Computed values

According to LDA, Si2H7NS in #9 (-0.75% isotropic strain within the (001) plane) (remark: doubtful: the cells may differ in a second way, such as a distortion that only some of them made, so their differences needn't come from the stated change) has a CBM effective mass of 0.76 mₑ.
At the vdW-DF-C09 level, TaTi5C4 in #156 shows a theoretical band gap Eg of 0.00 eV.
At the PBEsol+DMFT level, Sr2RhNiSi2 in #115 shows a theoretical band gap Eg of 0.00 eV.
At the HSE06+D3(BJ) level, C5H5NTe3 in #2 shows a theoretical band gap Eg of 0.67 eV.
At the r2SCAN level, InGa5BP7 in #160 shows a formation enthalpy of -0.34 eV per atom.
At the LMBJ level, SrAgTeI in #129 shows a CBM effective mass of 0.30 mₑ.
According to r2SCAN, NbMoCu2Al4 in #5 has a density of electronic states g(E) within roughly 0.4 eV on either side of the Fermi level of 0.578 states/eV per atom.
According to CHGNet 0.3.0+D3(BJ) (machine-learned potential), SrTiN2O8 in #15 (-2.4% isotropic strain within the (100) plane) has an average volume per atom of 11.1 Å3/atom.